Simulation summary

- Hg2Zn2S3Te (P3m1): MACE-MPA-0 (machine-learned potential) (remark: without LO-TO splitting) maximum zone-center phonon frequency (no LO-TO splitting) 294 cm⁻¹
- Ba4Ta2O9 (P63/m), Br substituting for O (4-fold site), 1 in 18: DFT (PBEsol) calculated maximum bandgap in the neighbourhood of the Fermi energy 3.101 eV, calculated highest occupied to lowest unoccupied eigenvalue gap 0.481 eV
- Mg1 O3 Sn2 (Pmm2, #25), nanosheet, 2 layers: rev-vdW-DF2 (remark: doubtful) ionization potential 3.49 eV
- Cu2 Fe1 Rh1 (100) surface (I-4m2, #119), 5.5 Å film: MACE-MPA-0 (machine-learned potential) E_surf 1.66 J m⁻²
- InGaPAs (P2221): vdW-DF2 calculated highest occupied to lowest unoccupied eigenvalue gap 0.046 eV
- Au1 Ga1 S2 (010) surface (Cc, #9), 16.8 Å film: rev-vdW-DF2 ionization potential 5.88 eV
- Zr4AuAg (P4/mmm): PET-OMAD-S (machine-learned potential) wavenumber of the lowest-lying optical phonon at the Brillouin zone centre (negative if imaginary) 58.53 cm⁻¹
- Au1 Ta1 W1 (P4/nmm, #129): DFT-LDA (remark: doubtful: it includes the strain energy of another functional's geometry) ΔE_f -0.05 eV atom⁻¹
- Ca2Mg5As3N2 (I4/mmm), Sn substituting for As (12-fold site), 1 in 12: r2SCAN meta-GGA a-axis length 4.234 Å, c 23.68 Å, average bond length at the dopant site (12 nearest neighbors) 3.154 Å, relative change in mean atomic volume 1.050 %
- Cl1 Cu1 I1 (100) surface (P-1, #2), 12.0 Å film: DFT-LDA DOS near E_F (about ±0.2 eV) 0.951 states/eV per atom
- As4 Cu2 Fe2 Sr3 (P-3m1, #164), neutral arsenic-on-iron antisite defect, 33-atom cell, from the pure elements: HSE06 hybrid DFT (remark: doubtful: it includes the strain energy of another functional's geometry) ΔE_f 1.42 eV
- Mg2CdZnO4 (P3m1), N substituting for O (next to 1 Cd and 3 Zn), 1 in 16: r2SCAN meta-GGA substitution energy E_sub 4.67 eV